Compound  Space group  Theory  n$_{max}$ − n$_{min}$  Refractive index (RI)  experimental value
BiSbSe2S  P3m1  r2SCAN, of the electrons alone, at long wavelengths  1.213  3.844  -
PbGe$_{2}$S$_{4}$  Ama2  r2SCAN, of the electrons alone, at long wavelengths  0.227  2.814  -
Tl$_{2}$PbW$_{2}$O$_{8}$  R$\bar{3}$m  r2SCAN, of the electrons alone, at long wavelengths  0.048  2.050  -
TiNF (titanium nitride fluoride)  Pbcm  r2SCAN, of the electrons alone, at long wavelengths  1.215  2.872  -
CsBiTa$_{2}$O$_{7}$  Pmc2$_{1}$  HSE06, of the electrons alone, at long wavelengths  0.098  1.984  -
RbGe$_{3}$As$_{3}$  Pnma  r2SCAN, of the electrons alone, at long wavelengths  0.899  3.181  -
LiClO$_{2}$ (lithium chlorite)  C2/m  r2SCAN, of the electrons alone  0.286  1.569  -
CsCl-type thallium iodide  Pm$\bar{3}$m  r2SCAN, of the electrons alone  0.000  2.542  refractive index = 2.78 (CsCl type, at 589 nm, approximate)